First-principles data

When an O atom (bonded to 1 In and 3 Zn; 3.05 Å from the defect) at an O vacancy (charge +2; the missing O was bonded to 2 In and 1 Ga; nearest metals In at 2.5 Å, In at 2.6 Å, Ga at 2.6 Å, Ga at 3.2 Å and Zn at 3.2 Å) in amorphous InGaZnO4 (cooled at 3 K/ps) is calculated with DFT (r2SCAN) (remark: not checked against measurements; a learned potential made the glass; without the cell's charged background, about 0.2 eV higher per unit of positive charge; with the core hole its sign may differ), the initial-state O 1s core-level binding energy shift relative to the O average in the defect-free film is 0.13 eV and the O 1s binding energy shift without final-state effects, relative to the same atom in the absence of the defect is -0.20 eV.